compound & system & theory & remark & result \\
\hline
amorphous In-Ga oxide (In:Ga = 1:5) & O atom (bonded to 3 Ga; 3.61 Å from the defect) at an O vacancy holding one H (charge +1; as H on metal; the missing O was bonded to 1 In and 2 Ga; nearest metals Ga at 2.0 Å, In at 2.1 Å, Ga at 3.0 Å, Ga at 3.1 Å and Ga at 3.6 Å) & LAK on r2SCAN geometries & such values missed their lab check; a learned potential made the glass & ¹⁷O quadrupole coupling C_Q (eQV_zz/h) 5.15 MHz \\
a-InGaZnO (In:Ga:Zn = 10:1:1) & O atom (bonded to 4 In; 3.20 Å from the defect) at an O vacancy holding two H (charge 0; as two H on metals; the missing O was bonded to 2 In and 1 Ga; nearest metals In at 1.8 Å, In at 2.1 Å, Ga at 2.9 Å, In at 3.2 Å and In at 3.5 Å) & r2SCAN & such values missed their lab check; a learned potential made the glass & ¹⁷O quadrupole coupling C_Q (eQV_zz/h) -0.97 MHz; quadrupolar asymmetry parameter η$_Q$ 0.64 \\
a-InGaZnO (In:Ga:Zn = 1:3:2) & O atom (bonded to 2 Ga and 1 Zn at 1.83 to 2.01 Å), quenched structure 6, no defects & LAK on r2SCAN geometries & such values missed their lab check; a learned potential made the glass & ¹⁷O quadrupole coupling C_Q (eQV_zz/h) -3.57 MHz \\
a-InGaZnO (In:Ga:Zn = 3:2:1) & O atom (bonded to 2 In and 1 Ga; 3.37 Å from the defect) at an O vacancy with one H 2.0 Å away (charge -1; as H on metal; the missing O was bonded to 3 In and 1 Ga; the metals nearest to the vacant site are Ga at 1.8 Å, In at 1.8 Å, In at 2.2 Å, In at 2.4 Å and Ga at 3.8 Å) & LAK on r2SCAN geometries & such values missed their lab check; a learned potential made the glass; it may ionize in a larger cell; metals trap two of the electrons, and in HSE06 such forms are almost never as stable as charge +1 & ¹⁷O quadrupole coupling C_Q (eQV_zz/h) 5.55 MHz \\
a-InGaZnO (In:Ga:Zn = 1:2:1) & O atom (bonded to 2 Ga and 1 Zn; to 1 In, 2 Ga and 1 Zn without the defect; 2.84 Å from the defect) at interstitial H (charge +1; as a hydroxyl; nearest metals Ga at 2.5 Å, Zn at 2.5 Å, Zn at 2.6 Å, In at 2.8 Å and Ga at 3.0 Å) & r2SCAN & such values missed their lab check; a learned potential made the glass & ¹⁷O quadrupole coupling C_Q (eQV_zz/h) 4.03 MHz; quadrupolar asymmetry parameter η$_Q$ 0.39 \\
amorphous Ga-Zn oxide (Ga:Zn = 2:1) & O atom (of a hydroxyl; neighbours Ga at 1.90 Å (which has 4 O), Zn at 1.98 Å (4 O), Zn at 2.46 Å (3 O); H at 0.987 Å; 0.99 Å from the defect) at interstitial H (charge -1; as a hydroxyl; nearest metals Ga at 2.4 Å, Zn at 2.5 Å, Zn at 2.6 Å, Zn at 2.6 Å and Ga at 2.7 Å) & LAK on r2SCAN geometries & such values missed their lab check; a learned potential made the glass; metals trap two of the electrons; includes a lasting rearrangement of the glass & ¹⁷O quadrupole coupling C_Q (eQV_zz/h) -5.66 MHz; quadrupolar asymmetry parameter η$_Q$ 0.61 \\
amorphous GaZnO_x (Ga/Zn = 1/1) & O atom (bonded to 3 Ga; 3.98 Å from the defect) at interstitial H (charge -1; as H on metal; nearest metals Zn at 1.6 Å, Zn at 1.7 Å, Ga at 3.2 Å, Ga at 3.2 Å and Ga at 3.5 Å) & HSE06 on r2SCAN geometries & such values missed their lab check; a learned potential made the glass; usually not the lowest form at this charge; includes a lasting rearrangement of the glass & ¹⁷O quadrupole coupling C_Q (eQV_zz/h) 5.55 MHz \\
amorphous InGaZnO4 (cooled at 3 K/ps) & O atom (bonded to 2 In and 1 Ga; to 2 In, 1 Ga and 1 Zn without the defect; 2.74 Å from the defect) at an O vacancy with one H 2.3 Å away (charge -1; as H on metal; the missing O was bonded to 2 In and 1 Ga; the metals nearest to the vacant site are Ga at 1.4 Å, In at 1.8 Å, In at 2.2 Å, Ga at 3.3 Å and Zn at 3.5 Å) & r2SCAN & such values missed their lab check; a learned potential made the glass; metals trap two of the electrons, and in HSE06 such forms are almost never as stable as charge +1 & ¹⁷O quadrupole coupling C_Q (eQV_zz/h) 3.98 MHz; quadrupolar asymmetry parameter η$_Q$ 0.75 \\
a-InGaZnO (In:Ga:Zn = 5:1:6) & O atom (bonded to 3 In and 1 Ga; 3.06 Å from the defect) at an O vacancy with one H 2.1 Å away (charge -1; as H on metal; the missing O was bonded to 2 In and 2 Zn; the metals nearest to the vacant site are In at 1.4 Å, Zn at 2.2 Å, Zn at 2.6 Å, Zn at 2.7 Å and In at 2.7 Å) & LAK on r2SCAN geometries & such values missed their lab check; a learned potential made the glass; the structure isn't a minimum in HSE06; it may ionize in a larger cell; metals trap two of the electrons, and in HSE06 such forms are almost never as stable as charge +1 & ¹⁷O quadrupole coupling C_Q (eQV_zz/h) 2.10 MHz \\
a-InGaZnO (In:Ga:Zn = 4:1:1) & O atom (bonded to 4 In; 2.61 Å from the defect) at an O vacancy holding two H (charge 0; as two H on metals; the missing O was bonded to 3 In and 1 Zn; nearest metals In at 2.2 Å, Zn at 2.2 Å, In at 2.3 Å, In at 2.5 Å and Ga at 3.2 Å) & LAK on r2SCAN geometries & such values missed their lab check; a learned potential made the glass & ¹⁷O quadrupole coupling C_Q (eQV_zz/h) 1.72 MHz \\
amorphous InGaO_x (In/Ga = 1/2) & O atom (bonded to 2 In and 1 Ga; 3.47 Å from the defect) at an O vacancy (charge 0; the missing O was bonded to 2 In and 1 Ga; nearest metals Ga at 1.6 Å, In at 1.7 Å, In at 2.7 Å, In at 2.9 Å and Ga at 3.4 Å) & LAK on r2SCAN geometries & such values missed their lab check; a learned potential made the glass & ¹⁷O quadrupole coupling C_Q (eQV_zz/h) 5.77 MHz \\
amorphous GaZnO_x (Ga/Zn = 1/5) & O atom (bonded to 1 Ga and 2 Zn; 3.06 Å from the defect) at an O vacancy holding two H (charge 0; as two H on metals; the missing O was bonded to 4 Zn; nearest metals Zn at 1.6 Å, Zn at 2.1 Å, Zn at 2.1 Å, Zn at 2.7 Å and Zn at 3.5 Å) & LAK on r2SCAN geometries & such values missed their lab check; a learned potential made the glass; includes a lasting rearrangement of the glass & ¹⁷O quadrupole coupling C_Q (eQV_zz/h) 4.62 MHz \\
amorphous InZnO_x (In/Zn = 5/1) & O atom (bonded to 3 In and 1 Zn; 2.60 Å from the defect) at an O vacancy with one H 2.8 Å away (charge -1; as H on metal; the missing O was bonded to 2 In and 1 Zn; the metals nearest to the vacant site are In at 1.8 Å, Zn at 1.9 Å, In at 2.5 Å, Zn at 2.7 Å and In at 3.6 Å) & HSE06 on r2SCAN geometries & such values missed their lab check; a learned potential made the glass; it may ionize in a larger cell; metals trap two of the electrons, and in HSE06 such forms are almost never as stable as charge +1 & ¹⁷O quadrupole coupling C_Q (eQV_zz/h) -1.26 MHz \\
Ga$_2$O$_3$ (amorphous) & O atom (bonded to 3 Ga; 3.08 Å from the defect) (the lower in coupling of 2 such) at an O vacancy holding one H (charge +1; as H on metal; the missing O was bonded to 3 Ga; nearest metals Ga at 1.6 Å, Ga at 2.8 Å, Ga at 3.0 Å, Ga at 3.1 Å and Ga at 3.3 Å) & HSE06 on r2SCAN geometries & such values missed their lab check; a learned potential made the glass & ¹⁷O quadrupole coupling C_Q (eQV_zz/h) 5.44 MHz \\
a-InGaZnO (In:Ga:Zn = 1:1:2) & O atom (bonded to 1 Ga and 3 Zn; 2.60 Å from the defect) at an O vacancy holding one H (charge -1; as H on metal; the missing O was bonded to 2 Ga and 1 Zn; nearest metals Ga at 1.5 Å, Ga at 1.7 Å, Zn at 2.1 Å, Zn at 3.2 Å and Zn at 3.4 Å) & HSE06 on r2SCAN geometries & such values missed their lab check; a learned potential made the glass; metals trap two of the electrons, and in HSE06 such forms are almost never as stable as charge +1 & ¹⁷O quadrupole coupling C_Q (eQV_zz/h) 3.15 MHz \\
amorphous InGaO_x (In/Ga = 1/1) & O atom (bonded to 2 Ga at 1.77 to 1.79 Å), quenched structure 8, no defects & r2SCAN with semicore states & such values missed their lab check; a learned potential made the glass & ¹⁷O quadrupole coupling C_Q (eQV_zz/h) -5.51 MHz \\
a-InGaZnO (In:Ga:Zn = 3:1:1) & O atom (bonded to 2 In and 2 Zn; 2.98 Å from the defect) at an O vacancy (charge +2; the missing O was bonded to 2 In and 2 Zn; nearest metals Zn at 2.2 Å, In at 2.5 Å, Zn at 2.6 Å, In at 2.7 Å and Zn at 3.6 Å) & HSE06 on r2SCAN geometries & such values missed their lab check; a learned potential made the glass & ¹⁷O quadrupole coupling C_Q (eQV_zz/h) 3.49 MHz \\
a-InGaZnO (In:Ga:Zn = 5:1:3) & O atom (bonded to 1 Ga and 3 Zn; 2.50 Å from the defect) at interstitial H (charge -1; as a hydroxyl; nearest metals Zn at 2.6 Å, Zn at 2.6 Å, In at 2.6 Å, In at 2.6 Å and Ga at 2.7 Å) & LAK on r2SCAN geometries & such values missed their lab check; a learned potential made the glass; metals trap two of the electrons, and in HSE06 such forms are almost never as stable as charge +1; includes a lasting rearrangement of the glass & ¹⁷O quadrupole coupling C_Q (eQV_zz/h) 3.10 MHz \\
amorphous InGaO_x (In/Ga = 2/1) & O atom (bonded to 1 In and 2 Ga; 3.69 Å from the defect) at an O vacancy holding one H (charge +1; as H on metal; the missing O was bonded to 2 In and 1 Ga; nearest metals Ga at 1.9 Å, In at 2.3 Å, In at 2.6 Å, In at 3.2 Å and In at 3.4 Å) & r2SCAN & such values missed their lab check; a learned potential made the glass & ¹⁷O quadrupole coupling C_Q (eQV_zz/h) -3.76 MHz; quadrupolar asymmetry parameter η$_Q$ 0.43 \\
amorphous InZnO_x (In/Zn = 1/3) & O atom (bonded to 3 In and 1 Zn at 1.92 to 2.28 Å), quenched structure 7, no defects & r2SCAN with semicore states & such values missed their lab check; a learned potential made the glass & ¹⁷O quadrupole coupling C_Q (eQV_zz/h) -1.77 MHz \\
amorphous InGaO_x (In/Ga = 3/1) & O atom (bonded to 4 In at 2.09 to 2.26 Å), quenched structure 5, no defects & r2SCAN with semicore states & such values missed their lab check; a learned potential made the glass & ¹⁷O quadrupole coupling C_Q (eQV_zz/h) -1.75 MHz \\
a-InGaZnO (In:Ga:Zn = 1:1:4) & O atom (bonded to 1 In and 3 Zn; 3.83 Å from the defect) at interstitial H (charge +1; as a hydroxyl; nearest metals Zn at 2.3 Å, Ga at 2.6 Å, Ga at 2.7 Å, In at 2.9 Å and Zn at 2.9 Å) & r2SCAN & such values missed their lab check; a learned potential made the glass; the sign means little, as η is near 1 & ¹⁷O quadrupole coupling C_Q (eQV_zz/h) -1.37 MHz; quadrupolar asymmetry parameter η$_Q$ 0.97 \\
amorphous GaZnO_x (Ga/Zn = 5/1) & O atom (bonded to 2 Ga and 1 Zn; 2.87 Å from the defect) at interstitial H (charge -1; as a hydroxyl; nearest metals Ga at 2.3 Å, Ga at 2.4 Å, Ga at 2.4 Å, Zn at 2.7 Å and Ga at 3.1 Å) & LAK on r2SCAN geometries & such values missed their lab check; a learned potential made the glass; metals trap two of the electrons; includes a lasting rearrangement of the glass & ¹⁷O quadrupole coupling C_Q (eQV_zz/h) 5.14 MHz \\
amorphous In-Ga-Zn oxide (In:Ga:Zn = 2:1:1) & O atom (bonded to 2 In and 2 Zn; 2.49 Å from the defect) at an O vacancy with one H 2.6 Å away (charge -1; as H on metal; the missing O was bonded to 2 In and 2 Zn; the metals nearest to the vacant site are Zn at 1.6 Å, In at 1.9 Å, In at 2.1 Å, Zn at 2.5 Å and Zn at 3.5 Å) & r2SCAN & such values missed their lab check; a learned potential made the glass; metals trap two of the electrons, and in HSE06 such forms are almost never as stable as charge +1 & ¹⁷O quadrupole coupling C_Q (eQV_zz/h) 2.46 MHz; quadrupolar asymmetry parameter η$_Q$ 0.76 \\